DFT results

Sr2IrO5 (001) surface (Pnma), terminated by SrO over 2 O; DFT (r2SCAN); theoretical surface gap 0.78 eV